Simulation summary

[HSE06-D3(BJ)//r²SCAN+rVV10] 4H-SiC(0001), with one OH on each top Si atom, etch step (*C)3Si(OH) + H2O(g) + H2O(g) → (*C)2Si(OH)2 + *CH + H2O(g) (H2O breaking the Si-C back bond, with a second H2O as the proton's relay), 0.98 nm² cell (remark: r2SCAN+rVV10 missed its lab check on barriers; a higher saddle may lie on the way; on the hexagonally stacked one of this polytype's two terraces; the saddle covers only a later part of the step; the saddle covers only part of the step): reverse barrier from the adsorbed products = 2.29 eV
[r²SCAN+rVV10//rev-vdW-DF2] H(ads) on Ru(101̄5) with 2.4 C5H4Et(ads) per nm² already present, lateral cell area: 1.69 nm² (remark: the same calculation in rev-vdW-DF2 missed its lab check on clean surfaces): ΔEf (vs. H₂(g)) = -0.62 eV
[ωB97X-D3(BJ)] reactant complex of the gas-phase ligand exchange Al(CH3CH(CH3)O)(CH3)2 + AlCl3 → Al(CH3CH(CH3)O)(CH3)Cl + Al(CH3)Cl2, total electron spin 0: distance between the Al and C atoms that become bonded in the reaction = 4.07 Å, bond order (Mayer) of the Al–C bond formed on going from reactants to products = 0.00
[harmonic free energies on rev-vdW-DF2] CO adsorbed on Pt(111), lateral cell area: 1.29 nm² (remark: rough, and ignores reactions): θeq(200 °C, 10 Pa CO) = 9.3 per nm², θeq(300 °C, 10 Pa CO) = 7.0 per nm², θeq(400 °C, 10 Pa CO) = 4.7 per nm²
[r²SCAN+rVV10] one zinc atom on an unsupported 1T-TiS₂ monolayer with two sulfur vacancies, one on each side, at the closest possible distance, saddle-point geometry for through-sheet diffusion: deformation energy, E_def, of the 2D sheet = 0.31 eV
[transition-state theory on r²SCAN+rVV10] H-terminated Si(001)-(2×1) with nonrebonded SB steps, reaction Si3H8(g) + H* → SiH3* + Si2H6(g) (exchange with a surface group; the molecule's Si atom gives one of its own H atoms to the leaving group, and takes the surface's) at a surface Si atom at a step's edge, lateral cell area of 4.73 nm² (remark: not checked against measurements): log10 of the rate coefficient in s⁻¹ for crossing the barrier out of the adsorbed state at 800 °C = 4.8
[r2SCAN] alpha-quartz SiO₂, Au_{Si}, spin-polarized, total moment 0 μB at charge state -1 and 1 μB at charge state -2 (remark: a lower electronic state was found; such energies were too low in their lab check): vertical absorption energy for exciting an electron from the defect at charge -2 to the conduction band = 3.36 eV, vertical emission energy for radiative hole capture at charge state -2 = 3.24 eV
[RPBE//rev-vdW-DF2] ZrAl₃ (103) (space group I4/mmm), outer planes as cut: Al/Zr/Al/Al at depths of 0.0/0.5/0.8/1.2 Å, axes: 4.0 × 4.0 × 17.3 Å (remark: not checked against measurements): surface formation energy (at mid-range chemical potentials) = 1.7 J m-2
[HSE06 on r²SCAN geometries] amorphous In-Ga-Zn oxide (In:Ga:Zn = 1:1:4), Ga atom (neighbours O at 1.88, 1.91, 1.92 and 2.04 Å; H at 1.74 Å; nearest metal Zn at 2.90 Å; 1.74 Å from the defect) at an O vacancy holding one H (charge +1; as H on metal; the missing O was bonded to 1 In, 1 Ga and 2 Zn; nearest metals Ga at 1.9 Å, Zn at 2.0 Å, In at 2.5 Å, Zn at 2.6 Å and Zn at 3.3 Å) (remark: such values missed their lab check; a learned potential made the glass; the sign means little, as η is near 1): gallium-71 quadrupolar coupling C_Q = 26.0 MHz, quadrupole asymmetry parameter η = 0.95
[r2SCAN] oxygen interstitial close to the amorphous SiO₂/amorphous InGaZnO₄ interface, in a-InGaZnO₄, 6.2 Å from interface 2, bonded to 1 In, 1 O and 1 Zn for q = +2, to 2 Ga, 1 In and 1 Zn for q = -2 (remark: one site in one model; shallow levels aren't counted; includes a wider rearrangement of the stack; the defect moves or rebonds away from this site; its depth differs with its charge): thermodynamically stable charge state with EF at the valence band maximum of amorphous InGaZnO₄ = 2 e, stable charge state with the Fermi level at the conduction band minimum of a-InGaZnO₄ = -2 e
[LAK on r²SCAN geometries] amorphous InZnO_x (In/Zn = 1/2), Zn atom (bonded to 4 O; 3.94 Å from the defect) at interstitial H (charge -1; as H on metal; nearest metals Zn at 1.6 Å, In at 1.9 Å, Zn at 2.7 Å, Zn at 2.8 Å and Zn at 2.8 Å) (remark: such values missed their lab check; a learned potential made the glass; the structure isn't a minimum in HSE06; usually not the lowest form at this charge): ⁶⁷Zn quadrupolar coupling constant C_Q = 26.2 MHz
[ωB97M-V//ωB97X-D3(BJ)] gaseous GeMe2(OPh), name: dimethyl(phenoxo)germanium (remark: not checked against measurements): adiabatic electron affinity = 2.02 eV
[r2SCAN] amorphous InGaZnO_x (In/Ga/Zn molar ratio 4/2/3), O atom (of a hydroxyl; neighbours In at 2.17 Å (which has 5 O), In at 2.32 Å (6 O), In at 2.34 Å (6 O); H at 0.974 Å; 0.97 Å from the defect) at interstitial H (charge +1; as a hydroxyl; nearest metals Zn at 2.4 Å, In at 2.4 Å, In at 2.7 Å, In at 2.8 Å and In at 3.0 Å) (remark: such values missed their lab check; a learned potential made the glass): electric quadrupole coupling constant C_Q of the O-17 nucleus = -6.42 MHz, quadrupole asymmetry parameter η = 0.23
[RPBE//r²SCAN+rVV10] clean Si(001)-2×1, strained by −1.5% in its plane, reaction As (adatom) + Si (top layer) → As (top layer) + Si (adatom) (an adatom's exchange into the top layer), 2.29 nm² cell (remark: not checked against measurements): energy of reaction = -0.02 eV, reaction energy to the product, at the best site found = -0.34 eV
[r2SCAN] amorphous InGaZnO_x (In/Ga/Zn molar ratio 1/3/6), Zn atom (bonded to 4 O; 2.97 Å from the defect) at interstitial H (charge -1; as a hydroxyl; nearest metals Zn at 2.4 Å, Zn at 2.5 Å, Zn at 2.6 Å, Ga at 2.6 Å and Zn at 3.0 Å) (remark: such values missed their lab check; a learned potential made the glass; metals trap two of the electrons, and in HSE06 such forms are almost never as stable as charge +1; includes a lasting rearrangement of the glass): ⁶⁷Zn quadrupolar coupling constant C_Q = 21.9 MHz, quadrupole asymmetry parameter η = 0.25
[r2SCAN] germanium-doped ZrO₂, antipolar orthorhombic phase (Pbca), dopant concentration 6.25% of cation sites, Zr₃₀Ge₂O₆₄ SQS supercell, one configuration, matched to the polar phase's (111) plane at +1% biaxial strain, own lowest-energy orientation (remark: not checked against measurements): total energy difference with respect to the Pca2_1 ferroelectric film = 40.4 meV per formula unit
[r2SCAN] anatase TiO₂, Mg_{Ti}, in the q = -2 charge state: mean Bader charge on 4 O atoms at 2.0 Å from the defect centre = -1.18 e, mean Bader charge on 2 O atoms at 2.1 Å from the defect centre = -1.18 e, mean Bader charge on 4 Ti atoms at 3.0 Å from the defect centre = 2.31 e, mean Bader charge on 4 Ti atoms at 3.7 Å from the defect centre = 2.31 e, QTAIM charge of a single O atom 3.9 Å away from the defect centre = -1.17 e
[r²SCAN+rVV10] β-Si₃N₄(0001) functionalized with NH₂ at 6.0/nm² and NH at 6.0/nm², band of the bend of NH bonded to two Si (the lower in wavenumber of 2 such; one mode per cell) at the reacting site after the step N-H* + MoF6 → N-MoF5* + HF, A_cell = 1.5 nm² (remark: the product may have lower forms): participation of the named motion in the band = 59 %
[ωB97M(2)//PBE0-D3(BJ)] the gas-phase reaction AlMe2(Me-amd) → AlMe(Me-amd) + Me, Me-amd: N,N'-dimethylacetamidinato (remark: not checked against measurements): bond dissociation enthalpy (BDE) at 298 K = 362.1 kJ/mol
[ωB97X-D3(BJ)] gaseous NiF(dmap)⁺, doublet, cation of: (1-dimethylamino-2-propoxo)fluoronickel: Ni Hirshfeld charge = 0.56 e, F Hirshfeld charge = -0.25 e, Hirshfeld charge on the 1-dimethylamino-2-propoxo ligand = 0.68 e, integrated spin density on the Ni atom (Hirshfeld partitioning) = 0.72, integrated spin density on the F atom (Hirshfeld partitioning) = 0.07, Hirshfeld spin population on the 1-dimethylamino-2-propoxo ligand = 0.21
[ωB97M-V//ωB97X-D3(BJ)] gaseous Mo(C2Me2)(CO)4, name: (2-butyne)tetracarbonylmolybdenum (remark: not checked against measurements): VIE = 7.40 eV, AIE = 7.08 eV, EA (vertical) = 0.42 eV, adiabatic electron affinity = 0.71 eV, anion VDE = 1.56 eV
[HSE06 (partly with r²SCAN force constants) + T-matrix and Boltzmann transport] zincblende InAs, N_{As}, defect conc. 1E20/cm³, charge 0 (remark: the same calculation in r2SCAN missed its lab check): phonon thermal conductivity degradation (T = 300 K) = 23 %, additional thermal resistivity at 300 K = 11 m K/kW
[r²SCAN-D4//ωB97X-D3(BJ)] gas-phase dissociative ionization e⁻ + GaMeEt → GaMe + C2H5⁺ + 2 e⁻ (remark: not checked against measurements): thermochemical threshold at 0 K = 9.49 eV
[scalar-relativistic PBE0] Xe + W system (two neutral atoms in free space), lowest state found, E(AB) − E(A) − E(B) (remark: not checked against measurements): interaction energy at a separation of 0.4 Å = 8529.4 eV, interaction energy at a separation of 0.45 Å = 5905.3 eV, interaction energy at a separation of 0.5 Å = 4228.9 eV, interaction energy at a separation of 0.6 Å = 2329.0 eV, interaction energy at a separation of 0.7 Å = 1341.0 eV, interaction energy at a separation of 0.8 Å = 798.6 eV
[r²SCAN+rVV10] Er-doped monoclinic Hf₀.₅Zr₀.₅O₂ (P21/c) with Er on 6.25% of cation sites and charge-compensating vacancies on 1.56% of O sites, Hf₁₅Zr₁₅Er₂O₆₃ SQS supercell, one configuration, matched to the polar phase's (001) plane at -2% biaxial strain, own lowest-energy orientation: mass density ρ = 8.218 g/cc, effective polar phonon frequency = 363 cm^-1
[RPBE ΔSCF on r²SCAN+rVV10 geometries] pristine NiAl(110), C atom (in C2H3O; bonded to 3 H and C) of reacted acetic acid (split into C2H3O (on Al and Ni) and OH (on Al and Ni)), adsorption density 1.08 nm⁻² (remark: its lab check passed, but had no case like this; other products may be lower): C 1s BE (vs. EF, one-point calibration to experiment) = 284.86 eV
[r²SCAN-D4/SMD//B3LYP-D4] OH⁻-mediated Si–N bond breaking in the Si(NH₂)₃-NHSiH₃ cluster model of silicon nitride in water, explicit solvation by 3 further H2O, 1 mol dm⁻³ etchant, associative mechanism as an alternative to the lowest route found (remark: this method missed its lab check; ωB97M-V's Si-N barriers are far below those from measured etch rates): ΔG‡(25 °C, largest rise from reactants or any earlier minimum) = 60.3 kJ/mol
[HSE06 (relaxed in HSE06)] N on O's site in amorphous In-Ga oxide (In:Ga = 1:1), at an O site originally bonded to Ga at 1.82 Å, Ga at 2.01 Å, In at 2.16 Å, In at 2.20 Å, Fermi level at the conduction band minimum, against ½N2 and ½O2 (remark: a learned potential made the glass; not checked against measurements, and a related check on crystals missed; one site in one model): formation energy in charge state +1 = 4.39 eV, formation energy in charge state 0 = 4.78 eV
[r²SCAN+rVV10] layered hexagonal phase of Al₀.₆₇Sc₀.₃₃N with a gallium cation fraction of 8.33%, constrained to stay flat, epitaxially strained to the (0001) plane of the wurtzite phase at +2% biaxial strain, single Al₂₈Sc₁₆Ga₄N₄₈ SQS (remark: not checked against measurements): energy referenced to the wurtzite film = 129.6 meV per formula unit
[a collision-limit estimate on PBE0-D3(BJ) with Lindemann falloff] gas-phase reaction WO2F → WOF + O (remark: not checked against measurements): common logarithm of an upper bound to k in s⁻¹ at 300 °C, N₂ bath gas at 100 Pa = -46.3
[r²SCAN+rVV10//rev-vdW-DF2] cleavage of fluorine from surface-bound MoF₂, with MoF and F both staying adsorbed, on Mo₃Si(110) terminated by silicon (remark: this method puts whole depositions too far uphill): ΔE of reaction with adsorbates at infinite separation = -0.52 eV
[harmonic transition-state theory on rev-vdW-DF2] the reaction O2* → 2 O* on Rh(211) (remark: this method missed its lab check on barriers; it probably has a faster way to split): log10 of the rate constant of the forward reaction in s⁻¹ at 200 °C = 10.8, log10 of the rate constant of the forward reaction in s⁻¹ at 300 °C = 11.2, log10 of the rate constant of the forward reaction in s⁻¹ at 400 °C = 11.5, common logarithm of the rate constant of the back reaction in s⁻¹ per site, at 300 °C and unit coverages = -10.3, log10 of the reaction probability per gas-surface collision at 300 °C = 0.0